According to r²SCAN+rVV10, a 2D form of C5Ge2Si3 [#44] (1-layer) (remark: doubtful) has a work function of 4.71 eV.
At the PBEsol level, the intermetallic Sc2ZrIn(1 0 0) surface [#119] (4.3 Å thick film) shows a work function of 3.22 eV.
According to HSE06, the (0 0 1) facet of niobium nickel boride (NbNiB2) [#62] (12.2 Å thick film) has a work function of 4.64 eV.
According to r²SCAN+SOC, the intermetallic Pt5Zn2Al(1 0 0) surface [#55] (13.5 Å thick film) has a work function of 4.91 eV.
According to r²SCAN, the intermetallic PdAuBi6(11-20) surface [#148] (7.0 Å thick film) has a work function of 4.15 eV.
At the PBEsol level, the (1 1 0) facet of gallium tin antimonide (GaSn2Sb) [#122] (9.0 Å thick film) shows a work function of 4.20 eV.
At the PBEsol level, the (0 0 1) facet of hafnium niobium nitride (Hf4NbN5) [#87] (6.7 Å thick film) shows a work function of 2.39 eV.
According to LDA, the (11-20) surface of CaCu2As2 [P-3m1] (6.0 Å film) has a work function of 4.26 eV.
In experiments on W2C (phase not stated), the work function is 3.8 eV. At the r²SCAN level, the tungsten semicarbide(11-20) surface [#162] (5.2 Å thick film) shows a work function of 3.93 eV.
At the vdW-DF2 level, the (10-10) surface of Pd5Ni [R32] (8.1 Å film) shows a work function of 4.88 eV.
According to HSE06, a (110) film of ScZr4N5 (about 10 Å thick ({210} on the underlying cubic axes), with C for the outermost N) has a work function of 2.97 eV.
At the BEEF-vdW level, the intermetallic TiAuZn2(1 1 0) surface [#216] (6.6 Å thick film) shows a work function of 4.56 eV.
At the LDA level, the intermetallic LiTaIrAl(1 1 0) surface [#216] (19.4 Å thick film) shows a work function of 3.86 eV.
According to HSE06, the intermetallic Co2Pt3Cu(1 0 1) surface [#123] (10.4 Å thick film) has a work function of 4.59 eV.
According to PBEsol, the (001) surface of TaPt3Ni [C2/c] (6.7 Å film) has a work function of 5.20 eV.
According to SCAN+rVV10, the intermetallic HfZn8(1 1 0) surface [#139] (11.7 Å thick film) has a work function of 4.46 eV.
At the PBEsol level, a thin (110)-oriented layer of intermetallic BaCd (approximately 9 Å thick, with Sr on the outermost Ba sites) shows a work function of 2.92 eV.
At the TM level, a thin (110)-oriented layer of intermetallic Nb2IrPd (approximately 8 Å thick, with Ta on the outermost Nb sites) shows a work function of 4.40 eV.
At the HSE03 level, the intermetallic Zr2NbBi(1 1 0) surface [#123] (12.9 Å thick film) shows a work function of 4.06 eV.
According to r²SCAN+rVV10, the intermetallic FePt2Ni6(0 0 1) surface [#12] (14.4 Å thick film) has a work function of 4.94 eV.
At the HSE06 level, the (110) surface of PtPdTe4 [C2/m] (7.9 Å film) shows a work function of 4.85 eV.
At the r²SCAN level, the (1 0 0) facet of gold germanide (Au3Ge2) [#2] (4.9 Å thick film) shows a work function of 4.94 eV.
According to HSE06, the intermetallic Sc4RhNi2(0001) surface [#166] (14.4 Å thick film) has a work function of 2.71 eV.
At the PBEsol level, the (100) surface of MgZr2In [I4/mmm] (4.4 Å film) shows a work function of 3.63 eV.